{"compound": "TiIrGe", "space_group": "Pnma", "system": "neutral Ge vacancy, 24-atom cell", "method": "PBEsol", "density of electronic states g(E) within roughly 0.4 eV on either side of the Fermi level [states/eV per atom]": 0.635}
{"compound": "MgSc3Fe8", "space_group": "R3m", "system": "neutral missing scandium atom (next to 12 Fe, 3 Mg and 1 Sc), cell size N_atoms = 36", "method": "r²SCAN+rVV10", "density of electronic states g(E) within roughly 0.4 eV on either side of the Fermi level [states/eV per atom]": 0.757, "spin polarization near EF [%]": -53.02, "net μ_spin per cell [μ_B]": 50.28, "largest on-site spin moment [μ_B]": 2.655}
{"compound": "SnPt3Se8", "space_group": "P-3m1", "method": "GFN1-xTB (tight binding)", "density of electronic states g(E) within roughly 0.4 eV on either side of the Fermi level [states/eV per atom]": 0.433}
{"compound": "CsCl-type CoFe", "method": "MS-PBEl", "density of electronic states g(E) within roughly 0.4 eV on either side of the Fermi level [states/eV per atom]": 0.547, "spin polarization near EF [%]": -45.72, "largest on-site spin moment [μ_B]": 2.927, "experiment": "ordered moment 2.8 μB (for Fe, ordered alloy, approximate, neutron diffraction and magnetization)"}
{"compound": "Ta4Al5", "space_group": "I4/mmm", "method": "HSE12s", "density of electronic states g(E) within roughly 0.4 eV on either side of the Fermi level [states/eV per atom]": 0.318}
{"compound": "MoFeIr6", "space_group": "P4/mmm", "system": "neutral antisite iron on the iridium sublattice (next to 2 Fe, 8 Ir and 2 Mo), cell size N_atoms = 32", "method": "PBEsol", "remark": "not the ground state", "density of electronic states g(E) within roughly 0.4 eV on either side of the Fermi level [states/eV per atom]": 0.887, "spin polarization near EF [%]": -0.32, "net μ_spin per cell [μ_B]": 14.65, "largest on-site spin moment [μ_B]": 2.816}
{"compound": "HfTiInN", "space_group": "P-3m1", "system": "neutral Hf-on-Ti antisite, 32-atom cell", "method": "r²SCAN", "density of electronic states g(E) within roughly 0.4 eV on either side of the Fermi level [states/eV per atom]": 0.417}
{"compound": "LaCuO3", "space_group": "R-3c", "method": "BEEF-vdW", "density of electronic states g(E) within roughly 0.4 eV on either side of the Fermi level [states/eV per atom]": 0.258}
{"compound": "Nb3Bi", "space_group": "Pm-3n", "system": "Cd substituting for Bi, 1 in 8", "method": "optPBE-vdW", "density of electronic states g(E) within roughly 0.4 eV on either side of the Fermi level [states/eV per atom]": 1.002}
{"compound": "MgZrCu4", "space_group": "F-43m", "method": "WC", "density of electronic states g(E) within roughly 0.4 eV on either side of the Fermi level [states/eV per atom]": 0.495}
{"compound": "Ti4Rh8Ni3Pd", "space_group": "I4/mmm", "method": "r²SCAN", "density of electronic states g(E) within roughly 0.4 eV on either side of the Fermi level [states/eV per atom]": 0.862, "mixing energy relative to TiRh2Ni and TiRh2Pd in the P4/mmm structure [meV/atom]": 3.612}
{"compound": "RuCo3", "space_group": "P-6m2", "system": "neutral missing ruthenium atom, cell size N_atoms = 36", "method": "PBEsol", "density of electronic states g(E) within roughly 0.4 eV on either side of the Fermi level [states/eV per atom]": 1.178, "spin polarization near EF [%]": -15.37, "largest on-site spin moment [μ_B]": 1.677}